CrRhSn2 (P-3m1, No. 164) by r2SCAN -> density 7.92 g/cm³, energy above competing phases 147 meV/atom, cohesive energy 4.02 eV/atom, states at Fermi level 0.46 per eV per atom
wurtzite beryllium telluride by r2SCAN -> net moment 0.0 μB/atom
Cu4ErGe4Y3 (P63mc, No. 186) by r2SCAN+rVV10 -> shear modulus 55 GPa, Young's modulus 137 GPa
Mn2VTe5 (Cc) by r2SCAN+rVV10 -> volume 26 Å³/atom
Ba2N8Si5 (Pmn21, No. 31) by r2SCAN -> bulk modulus 174 GPa
Fe17O32Rb13 (R3, No. 146) by r2SCAN+U -> net moment 0.0 μB/atom
FeMn9 (C2/m, No. 12) by r2SCAN -> bulk modulus 78 GPa
Nb2Te5Zn2 (P1, No. 1) by r2SCAN+rVV10 -> largest atomic moment 1.06 μB, magnetisation 0.00 T, size of the spin polarisation at Fermi level 2 %, lead of parallel spins over the best other order -42 meV per magnetic atom
F2SeV (P1, No. 1) by r2SCAN+U+rVV10 -> volume 16 Å³/atom
gallium selenide (GaSe) (Iba2, No. 45), (010) slab by r2SCAN+rVV10 -> surface energy 0.4 J/m2
RbKAgO(NO3) (P2) by HSE06 -> calculated least direct gap 2.28 eV
CoHfO3 (P63cm) by r2SCAN+U -> bulk modulus 187 GPa